Computed values

C14H12N2O (space group P-1) by r²SCAN+rVV10 => N 2p orbital occupancy per atom 3.6, nitrogen 2p band centre (filled states only, valence band top at zero) -3.55 eV
BiIn2Te3 (space group Immm) by r²SCAN+rVV10 => Bi 6s orbital occupancy per atom 2.0, EF-referenced center of mass of the occupied Bi 6s partial DOS -11.21 eV, Bi 6p orbital occupancy per atom 2.7, EF-referenced center of mass of the occupied Bi 6p partial DOS -3.65 eV, In 5s orbital occupancy per atom 1.6, EF-referenced center of mass of the occupied In 5s partial DOS -4.43 eV
HfGeSe (space group P4/nmm) by r²SCAN => Hf 5d orbital occupancy per atom 3.0, Ge 4s orbital occupancy per atom 1.3, EF-referenced center of mass of the occupied Ge 4s partial DOS -9.30 eV, Ge 4p orbital occupancy per atom 2.8, EF-referenced center of mass of the occupied Ge 4p partial DOS -4.09 eV, Se 4p orbital occupancy per atom 4.5
MnLi5I8 (space group Cmmm) by r²SCAN+U+rVV10 => Mn 3d orbital occupancy per atom 5.3, EF-referenced center of mass of the occupied Mn 3d partial DOS -4.08 eV, I 5p orbital occupancy per atom 5.5, EF-referenced center of mass of the occupied I 5p partial DOS -1.64 eV
Rh4Mg3Si (space group I4/mmm) by r²SCAN => Rh 4d orbital occupancy per atom 8.7, EF-referenced center of mass of the occupied Rh 4d partial DOS -2.30 eV, Si 3p orbital occupancy per atom 2.9, EF-referenced center of mass of the occupied Si 3p partial DOS -4.21 eV
PtIr2Mo2B5 (space group Imm2) by r²SCAN => B 2p orbital occupancy per atom 2.4, EF-referenced center of mass of the occupied B 2p partial DOS -5.20 eV
AgRb3Ge4 (space group Pmmn) by r²SCAN => Ge 4p orbital occupancy per atom 3.0, germanium 4p band centre (filled states only, valence band top at zero) -1.83 eV
ZnSr2SbO6 (space group P2_1/c) by r²SCAN => Zn 3d orbital occupancy per atom 9.9, EF-referenced center of mass of the occupied Zn 3d partial DOS -4.50 eV, Sb 5s orbital occupancy per atom 0.6, EF-referenced center of mass of the occupied Sb 5s partial DOS -7.71 eV, Sb 5p orbital occupancy per atom 1.0, EF-referenced center of mass of the occupied Sb 5p partial DOS -4.25 eV
AlTa4B10 (space group P6/mmm) by r²SCAN => Ta 5d orbital occupancy per atom 3.9, EF-referenced center of mass of the occupied Ta 5d partial DOS -4.89 eV, Al 3p orbital occupancy per atom 1.4, EF-referenced center of mass of the occupied Al 3p partial DOS -9.02 eV, B 2p orbital occupancy per atom 2.6, EF-referenced center of mass of the occupied B 2p partial DOS -6.61 eV
AgPd2Mn (space group I4/mmm) by r²SCAN => Mn 3d orbital occupancy per atom 5.4, EF-referenced center of mass of the occupied Mn 3d partial DOS -3.14 eV, Pd 4d orbital occupancy per atom 9.5, EF-referenced center of mass of the occupied Pd 4d partial DOS -2.50 eV, Ag 4d orbital occupancy per atom 9.8, EF-referenced center of mass of the occupied Ag 4d partial DOS -4.65 eV
Ruddlesden-Popper CoLa2O4 (space group I4/mmm) by r²SCAN+U => La 5d orbital occupancy per atom 1.2, lanthanum 5d band centre (filled states only, valence band top at zero) -3.69 eV, La 4f orbital occupancy per atom 0.2, lanthanum 4f band centre (filled states only, valence band top at zero) -2.80 eV, Co 3d orbital occupancy per atom 7.2, cobalt 3d band centre (filled states only, valence band top at zero) -2.62 eV
Y2PbAt2 (space group R-3m) by r²SCAN+rVV10 => Y 4d orbital occupancy per atom 1.9, yttrium 4d band centre (filled states only, valence band top at zero) -2.41 eV, Pb 6s orbital occupancy per atom 1.5, lead 6s band centre (filled states only, valence band top at zero) -8.47 eV, Pb 6p orbital occupancy per atom 3.3, lead 6p band centre (filled states only, valence band top at zero) -1.39 eV